First-principles data

Calculations on a (100)-oriented surface of orthorhombic AuSnSb2 (space group Cmmm, no. 65) (slab thickness = 8.8 Å) with DFT-r2SCAN yield a mean nearest-neighbour (NN) spacing of 2.802 Å, a slab thickness between the outermost nuclei of 6.245 Å and a shortest interatomic contact of 2.778 Å. Calculations on the (110) surface of Pt2ZnSi2 (space group C2/m) (4.1 Å film) with DFT-PBEsol yield a mean nearest-neighbour (NN) spacing of 2.343 Å, a slab thickness between the outermost nuclei of 3.192 Å and a shortest interatomic contact of 2.295 Å. With DFT-r2SCAN, we obtain for a (100)-oriented surface of tetragonal LaCuRhGe2 (space group I-4m2, no. 119) (slab thickness = 6.3 Å) a mean nearest-neighbour (NN) spacing of 2.523 Å, a slab thickness between the outermost nuclei of 4.725 Å and a shortest interatomic contact of 2.365 Å. Calculations on a (100)-oriented surface of orthorhombic SrLa5In6 (space group Immm, no. 71) (slab thickness = 8.3 Å) with DFT-r2SCAN yield a mean nearest-neighbour (NN) spacing of 3.308 Å, a slab thickness between the outermost nuclei of 6.146 Å and a shortest interatomic contact of 3.186 Å. Calculations on a (10-10)-oriented surface of rhombohedral Sc4PtCu2Ga (space group R-3m, no. 166) (slab thickness = 4.0 Å) with DFT-r2SCAN yield a mean nearest-neighbour (NN) spacing of 2.623 Å, a slab thickness between the outermost nuclei of 2.986 Å and a shortest interatomic contact of 2.541 Å. With DFT-r2SCAN, we obtain for the (001) surface of La2HfZrPt2 (space group Ibam) (7.0 Å film) a mean nearest-neighbour (NN) spacing of 2.724 Å, a slab thickness between the outermost nuclei of 5.258 Å and a shortest interatomic contact of 2.572 Å. With HSE06+D3, we obtain for a sheet of BaSeS (space group Cmcm) (2 layers) a mean nearest-neighbour (NN) spacing of 2.568 Å, an out-of-plane distance between the outermost atoms of 16.69 Å and a mean spacing of neighbouring layers of 9.707 Å. With DFT-PBEsol, we obtain for the (110) surface of PdZn5 (space group Amm2) (4.6 Å film) a mean nearest-neighbour (NN) spacing of 2.527 Å, a slab thickness between the outermost nuclei of 3.478 Å and a shortest interatomic contact of 2.496 Å. Calculations on a (11-20)-oriented surface of hexagonal LiAuC2 (space group P-6m2, no. 187) (slab thickness = 16.9 Å) with DFT-HSE06 yield a mean nearest-neighbour (NN) spacing of 1.679 Å, a slab thickness between the outermost nuclei of 15.56 Å and a shortest interatomic contact of 1.234 Å. Calculations on a (100)-oriented surface of tetragonal ScZrTiAl (space group P4/nmm, no. 129) (slab thickness = 8.3 Å) with DFT-r2SCAN yield a mean nearest-neighbour (NN) spacing of 2.853 Å, a slab thickness between the outermost nuclei of 6.779 Å and a shortest interatomic contact of 2.714 Å. Calculations on a film, in (110) orientation, of Rh4Pt5 (approximately 12 Å thick, {100} in cubic notation, with iridium replacing the outermost platinum) with DFT-PBEsol yield a mean nearest-neighbour (NN) spacing of 2.642 Å, an out-of-plane distance between the outermost atoms of 9.511 Å and a shortest interatomic distance between a substituted site and the remainder of the film of 2.585 Å. Calculations on a film, in (100) orientation, of K2PdS2 (≈9 Å thick, K → Rb substitution at the outermost K sites) with DFT-PBEsol yield a mean nearest-neighbour (NN) spacing of 2.597 Å, an out-of-plane distance between the outermost atoms of 7.905 Å and a shortest interatomic distance between a substituted site and the remainder of the film of 3.127 Å. Calculations on the (101) surface of BaMgAu (space group P4/nmm) (7.9 Å film) with DFT-r2SCAN yield a mean nearest-neighbour (NN) spacing of 2.901 Å, a slab thickness between the outermost nuclei of 6.945 Å and a shortest interatomic contact of 2.631 Å. Calculations on the (110) surface of NaGaO2 (space group I-42d) (5.5 Å film) with DFT-HSE06 yield a mean nearest-neighbour (NN) spacing of 1.893 Å, a slab thickness between the outermost nuclei of 4.067 Å and a shortest interatomic contact of 1.723 Å. With DFT-r2SCAN, we obtain for a (11-20)-oriented surface of rhombohedral La4InGa3 (space group R-3m, no. 166) (slab thickness = 8.0 Å) a mean nearest-neighbour (NN) spacing of 3.212 Å and a shortest interatomic contact of 3.174 Å. Calculations on the (100) surface of CaAu2In2 (space group I4/mmm) (6.5 Å film) with DFT-r2SCAN yield a mean nearest-neighbour (NN) spacing of 2.832 Å, a slab thickness between the outermost nuclei of 4.796 Å and a shortest interatomic contact of 2.701 Å. With DFT-r2SCAN, we obtain for a (0001)-oriented surface of trigonal Ca2Pd6Sn (space group P-3m1, no. 164) (slab thickness = 11.9 Å) a mean nearest-neighbour (NN) spacing of 2.679 Å, a slab thickness between the outermost nuclei of 9.841 Å and a shortest interatomic contact of 2.569 Å. Calculations on a (11-20)-oriented surface of trigonal Nb3VGa2C2 (space group P3m1, no. 156) (slab thickness = 6.1 Å) with DFT-r2SCAN yield a mean nearest-neighbour (NN) spacing of 2.197 Å, a slab thickness between the outermost nuclei of 4.679 Å and a shortest interatomic contact of 1.927 Å. Calculations on the (100) surface of BaPt2As2 (space group I4/mmm) (6.7 Å film) with DFT-r2SCAN yield a mean nearest-neighbour (NN) spacing of 2.677 Å, a slab thickness between the outermost nuclei of 4.775 Å and a shortest interatomic contact of 2.422 Å. With DFT-PBEsol, we obtain for a film, in (100) orientation, of LaAgAsF (thickness ≈ 8 Å, indices referred to the ordered cell, Br substituted for the outermost F) a mean nearest-neighbour (NN) spacing of 2.565 Å, an out-of-plane distance between the outermost atoms of 8.695 Å and a shortest interatomic distance between a substituted site and the remainder of the film of 3.005 Å. Calculations on a (100)-oriented surface of orthorhombic CaPtAl (space group Pnma, no. 62) (slab thickness = 14.2 Å) with DFT-r2SCAN yield a mean nearest-neighbour (NN) spacing of 2.672 Å, a slab thickness between the outermost nuclei of 13.29 Å and a shortest interatomic contact of 2.415 Å. Calculations on the (11-20) surface of alpha-CTa2 (space group P-3m1) (7.7 Å film) with DFT-r2SCAN yield a mean nearest-neighbour (NN) spacing of 2.125 Å, a slab thickness between the outermost nuclei of 6.093 Å and a shortest interatomic contact of 2.097 Å. With DFT-HSE06, we obtain for a (010)-oriented surface of monoclinic Y2CrMnO6 (space group P21/c, no. 14) (slab thickness = 11.3 Å) (remark: not the ground state) a mean nearest-neighbour (NN) spacing of 1.974 Å, a slab thickness between the outermost nuclei of 10.15 Å and a shortest interatomic contact of 1.852 Å. With DFT-r2SCAN, we obtain for the (110) surface of Ta4WMo (space group P4/mmm) (4.5 Å film) a mean nearest-neighbour (NN) spacing of 2.611 Å, a slab thickness between the outermost nuclei of 2.166 Å and a shortest interatomic contact of 2.603 Å.